With RPBE//rev-vdW-DF2, we obtain for the reaction BH2F* → BH2* + F* on Mo(321) an activation energy (E$_a$) relative to the adsorbed reactant state of 0.33 eV and a transition-state energy referenced to the vapor-phase reactant of -1.06 eV. Calculations on the decomposition SiH$_2$I* → SiH$_2$* + I* over Si-terminated IrSi(011), indexed with b < a < c with r2SCAN+rVV10//rev-vdW-DF2 (remark: the same calculation in rev-vdW-DF2 missed its lab check) yield an activation energy (E$_a$) relative to the adsorbed reactant state of 0.12 eV. Calculations on the reaction cyclo[C(CC)CCCCHCH]* → CCHCHC(CC)CC* on Ru(10-11) with RPBE//rev-vdW-DF2 yield an activation energy (E$_a$) relative to the adsorbed reactant state of 0.81 eV. With optB88-vdW//rev-vdW-DF2, we obtain for the elementary step AlH(CH$_3$)$_2$Cl* + * → AlH(CH$_3$)$_2$* + Cl* on RuAl(100) with Al termination (remark: the same calculation in rev-vdW-DF2 missed its lab check) an activation energy (E$_a$) relative to the adsorbed reactant state of 0.08 eV. Calculations on the reaction Mo(NH3)F5* → MoF5* + NH3* on Mo/N-terminated β-Mo2N(001) with RPBE//rev-vdW-DF2 (remark: the top lies below the separated reactants or products) yield an activation energy (E$_a$) relative to the adsorbed reactant state of -0.30 eV. With optB88-vdW//rev-vdW-DF2, we obtain for decomposition of adsorbed CNC to adsorbed CN and adsorbed atomic carbon on the Co(0001) surface (remark: the same calculation in rev-vdW-DF2 missed its lab check) an activation energy (E$_a$) relative to the adsorbed reactant state of 0.46 eV. With optB88-vdW//rev-vdW-DF2, we obtain for dissociation of adsorbed C$_2$H$_2$ into 2 adsorbed CH on Rh(111) at a N precoverage of 4.0 nm⁻² (periodic surface cell of 1.01 square nanometres) (remark: the same calculation in rev-vdW-DF2 missed its lab check on clean surfaces' barriers; the saddle has no imaginary mode on a rigid slab; DFT didn't follow the whole path) an activation energy (E$_a$) relative to the adsorbed reactant state of 0.75 eV and a reverse activation energy relative to the separately adsorbed products of 0.83 eV. Calculations on the reaction Al(acac)Cl* → Al(acac)* + Cl* on Al-terminated θ-CuAl2(001) (acac: acetylacetonate) with r2SCAN+rVV10//rev-vdW-DF2 (remark: the same calculation in rev-vdW-DF2 missed its lab check; the surface itself rearranges) yield an activation energy (E$_a$) relative to the adsorbed reactant state of 0.96 eV. Calculations on the reaction Co(Cp)* → Co(cyclo[CCHCHCHCH])* + H* on Al/Co-terminated CoAl(110) with rev-vdW-DF2 (remark: this method missed its lab check) yield an activation energy (E$_a$) relative to the adsorbed reactant state of 1.04 eV. With rev-vdW-DF2, we obtain for the dissociation of adsorbed SiHF into adsorbed SiH and adsorbed F on the Ru/Si-terminated (110) surface of CsCl-type RuSi (remark: this method missed its lab check; the saddle has no imaginary mode on a rigid slab; the top lies below the separated reactants or products) an activation energy (E$_a$) relative to the adsorbed reactant state of 0.73 eV. Calculations on the reaction Ni(Me-amd)* → Ni(CH3NC(CH3)NCH2)* + H* on Ni(111) (Me-amd: N,N'-dimethylacetamidinate) with rev-vdW-DF2 (remark: this method missed its lab check) yield an activation energy (E$_a$) relative to the adsorbed reactant state of 0.67 eV. With RPBE//rev-vdW-DF2, we obtain for the reaction Al(MeCp)I* → Al(MeCp)* + I* on Al/Sc-terminated Al3Sc(111) (remark: an adsorbate has partly split) an activation energy (E$_a$) relative to the adsorbed reactant state of 0.00 eV. Calculations on the surface reaction cyclo[CH(SiI$_3$)CHCHCHCH](ads) → Cp(ads) + SiI$_3$(ads) on Si-terminated PtSi(011) in the b < a < c setting with optB88-vdW//rev-vdW-DF2 (remark: the same calculation in rev-vdW-DF2 missed its lab check) yield an activation energy (E$_a$) relative to the adsorbed reactant state of 1.26 eV and a transition-state energy referenced to the vapor-phase reactant of -1.16 eV. Calculations on the elementary step CH$_2$OH* + * → CHOH* + H* on Mo$_3$Si(110) with Si termination with RPBE//rev-vdW-DF2 yield an activation energy (E$_a$) relative to the adsorbed reactant state of 0.94 eV. Calculations on CH$_3$CHCHC(ads) → CH$_2$CHCHC(ads) + H(ads) on Si-terminated C54-phase TiSi$_2$(111) with RPBE//rev-vdW-DF2 (remark: the surface itself rearranges) yield an activation energy (E$_a$) relative to the adsorbed reactant state of 1.10 eV. With rev-vdW-DF2, we obtain for the loss of one H atom from adsorbed NHN to the Ir(211) surface, leaving N$_2$* and H* (remark: this method missed its lab check) an activation energy (E$_a$) relative to the adsorbed reactant state of 0.82 eV.